DFT results

- HfO2 with a vacant four-coordinated site next to scandium and yttrium under Δμ(O) = −2 eV conditions: VASP (HSE06 single points, Freysoldt) thermal trap depth (1st electron) 1.78 eV, E_relax for the first trapped electron 1.15 eV